Simulation summary

NbRuIrCu (Pmmm, No. 47) by PET-OMAD-S (machine-learned potential) → lowest optical phonon frequency at Γ (imaginary shown as negative) 123.1 cm-1
ZrSnSe2S2 (P-4, No. 81), at 6 GPa by PBEsol (remark: doubtful) → directionally averaged hole effective mass (harmonic mean) 0.605 m₀
ScSnO (P4/nmm, No. 129) by MACE-MPA-0 (machine-learned potential) → bulk modulus 59 GPa
HgAt2 (I-42d, No. 122) by LDA → elastic-constant Debye temperature T_D 84.85 K
Co8Al (I4/mmm, No. 139) by PET-OMat-S (machine-learned potential) → bulk modulus 165 GPa
hexagonal CsNiF3 (P63/mmc), spins ferromagnetic by PBEsol → magnetic moment 0.40 μ_B/atom; vs expt.: CsNiF3 (phase not stated): saturation moment per atom 0.12 μB (4.2 K, not the form ordering near 2.7 K)
RbNaPo (P4/nmm, No. 129) by PBEsol → bulk modulus 16 GPa
Ca2W2N5 (C2/m, No. 12), sheared by +3% between the [010] and [001] axes by r2SCAN → mean nearest-neighbour (NN) spacing 1.972 Å, shortest W nearest-neighbour distance 1.778 Å, largest W–ligand distance in the first coordination shell 2.133 Å